DFT results

Compound & Case & Theory & Remark & Log10 of the rate constant of the reaction from the adsorbed state in s⁻¹ (250 °C) \\
\hline
clean Ru(0001) & reaction HfCp(NMe2)3 → Hf(C5H5)(NMe2)2* + NMe2* (HfCp(NMe2)3 = (cyclopentadienyl)tris(dimethylamido)hafnium) at a full inhibitor layer of butylamine (bound by BuNH2 → C4H10N* + ½ H2; 2.5 per nm²), 1.57 nm² slab cell, gas phase at 10 Pa & transition-state theory on rev-vdW-DF2//r²SCAN+rVV10 & not checked against measurements; an unconfirmed saddle; the inhibitors move aside, over an unknown barrier; with estimated vibrations & -13.4 \\